First-principles data

Compound & Symmetry & Case & Functional & Remark & Result \\
\hline
zinc-blende indium monophosphide & - & substitutional magnesium on the indium site, charge -1, no free-carrier scattering & HSE06 (partly with r²SCAN force constants) + T-matrix and Boltzmann transport & the same calculation in r2SCAN missed its lab check on dopants that give free carriers; the defect's scattering is probably a little low; the change in the bonds probably reaches beyond the atoms calculated & defect concentration at which κ_latt(300 K) is 10% below its defect-free value 6.5e+18 per cm³; defect concentration at which κ_latt(300 K) is 50% below its defect-free value 9.3e+19 per cm³ \\
cubic Al3 Li1 & Pm-3m & random substitution of lithium by aluminum, 5.8 per 100 lattice sites, or 23% of the Li sites, atoms at rest, averaged over directions & r²SCAN + Kubo-Greenwood on PBEsol geometries & not checked against measurements & residual resistivity ρ_0 8.4 μΩ cm; specific residual resistivity of the defects ρ_0/c 1.5 μΩ cm per % of sites \\
bare monoclinic HfO2(-111) & - & gain peak (mostly the symmetric C-H stretch of CH3 bonded to N) in the infrared difference spectrum (after less before, reacting groups only, field normal to the surface, 20 cm-1 line width) of the step SiMe3(NMe2) → SiMe3* + NMe2*, 1.3 nm² cell & r²SCAN+rVV10 & not checked against measurements; the product may have lower forms & IR intensity gain per cell, expressed as a single line of equal peak height 13 km/mol \\
tetragonal P42/nmc Hf0.5Zr0.5O2 with Sc and W substituting 6.25% and 3.12% of the cations, respectively & - & stress-free, one quasi-random Zr15Hf14Sc2WO64 cell & LDA & the same calculation in r2SCAN+rVV10 missed its lab check & direction-averaged clamped-strain static permittivity 46.5; smallest principal component of the clamped static dielectric tensor 20.4; intermediate principal static κ at fixed strain 55.1; maximum principal static dielectric constant, strain-clamped 63.9 \\
monoclinic zirconium oxide & P2_1/c & substitutional osmium on the zirconium site, net spin 2 μB at charge 0 and 1 μB at charge -1 & r2SCAN & such energies were too low in their lab check & photon energy of vertical emission on electron capture at charge 0, if radiative 0.55 eV; vertical photoionization energy for electron emission from charge state -1 2.02 eV \\
gaseous CoCl2(NMe3)⁻ & - & triplet, anion of: dichloro(trimethylamine)cobalt & ωB97X-D3(BJ) & - & zero-point energy E_ZP 3.388 eV \\
zinc-blende InAs & F-43m & Zr on In's site, charge +1, no free-carrier scattering, 1e20 defects/cm³, 300 K, relaxation-time approximation & PBEsol (partly with r²SCAN force constants) + T-matrix and Boltzmann transport & the same calculation in r2SCAN missed its lab check on dopants that give free carriers; the defect's scattering is probably a little low; the host's gap nearly or wholly closes in this functional & frequency at which the cumulative κ_L reaches 50% of its total 0.88 THz; phonon mean free path at 50% cumulative thermal conductivity 240 nm \\
clean Ru(10-10) & - & reaction aniline → C6H6N* + H* (by C-H scission), 0.92 nm² cell & r²SCAN+rVV10 & r2SCAN+rVV10's magnetism here may be an artefact & d_TS(C–H) of the bond cleaved in the reaction 1.51 Å; lower bound on the magnitude of the imaginary vibrational frequency at the transition state 928 cm-1; ZPE correction to E_TS (reference: separated reactants) -0.19 eV \\
gas-phase dissociative ionization e⁻ + allyl → CH2CHCH⁺ (rearranged) + H + 2 e⁻ & - & parent molecule: allyl radical & r²SCAN-D4//ωB97X-D3(BJ) & not checked against measurements & thermodynamic energy threshold E_thr at 0 K 11.87 eV \\
gas-phase dissociative electron attachment e⁻ + Al(iPr)3 → Al(iPr)2⁻ + iPr & - & - & r²SCAN-D4//ωB97X-D3(BJ) & not checked against measurements & thermodynamic energy threshold E_thr at 0 K 1.75 eV \\
Si-terminated CoSi2(111) surface with one Si atom at 1.5 Å depth replaced by Ge & - & - & rev-vdW-DF2 & this method missed its lab check on pure metals; the thin clean slab is slightly more stable with its upper planes slid & E_sub (Ge replacing Si, solid Ge and Si as references) 0.71 eV; E_seg (vs. equivalent site 6.1 Å deep, negative when this site is preferred) 0.01 eV \\
amorphous In-Ga oxide (In:Ga = 1:1) & - & O atom (bonded to 2 In and 1 Ga; 3.97 Å from the defect) at interstitial H (charge -1; as H on metal; nearest metals In at 1.9 Å, In at 2.3 Å, In at 2.7 Å, In at 3.2 Å and Ga at 3.4 Å) & r2SCAN & not checked against measurements; a learned potential made the glass; usually not the lowest form at this charge; without the cell's charged background, about 0.2 eV higher per unit of positive charge; with the core hole its sign may differ & initial-state O 1s binding energy relative to the average for oxygen in the defect-free film -0.38 eV; O 1s binding energy shift without final-state effects, relative to the same atom in the absence of the defect -0.30 eV \\
the reaction ScBr3* + AlCl2* → AlBrCl2* + ScBr2* on Al/Sc-terminated Al3Sc(111) & - & - & harmonic transition-state theory on rev-vdW-DF2 & this method missed its lab check on barriers; the barrier may be too low, as DFT didn't follow the whole path & log10 k_fwd (s⁻¹ per site, unit coverages) at 200 °C 4.0; log10 k_fwd (s⁻¹ per site, unit coverages) at 300 °C 5.7; log10 k_fwd (s⁻¹ per site, unit coverages) at 400 °C 6.8; log10 of the reverse reaction rate per site in s⁻¹ at unit coverages and 300 °C 13.1 \\
the gas-phase reaction Ir(acac)(C4H6) → Ir(acac) + butadiene & - & C4H6: butadiene, acac: acetylacetonato & ωB97M(2)//PBE0-D3(BJ) & not checked against measurements & bond-breaking enthalpy at 298 K 430.0 kJ/mol \\
ML GeSe (structure type: SnS) & - & at +4% biaxial strain, relaxed from a polar start & HSE06 on r²SCAN+rVV10 geometries & not checked against measurements & in-plane polarization P_2D 467 pC/m; cation effective charge over the full polar displacement 3.9 e \\
gaseous Pt(acac) & - & name: (acetylacetonato)platinum & binary-encounter-Bethe (BEB) theory on Hartree-Fock orbitals with an ωB97M-V threshold & not checked against measurements; Hartree-Fock's electronic state may differ from DFT's & total electron-impact ionization cross section at 8 eV 0.0548 Å²; total electron-impact ionization cross section at 10 eV 0.440 Å²; total electron-impact ionization cross section at 12 eV 1.43 Å²; total electron-impact ionization cross section at 15 eV 3.26 Å²; total electron-impact ionization cross section at 20 eV 7.30 Å²; total electron-impact ionization cross section at 30 eV 13.5 Å² \\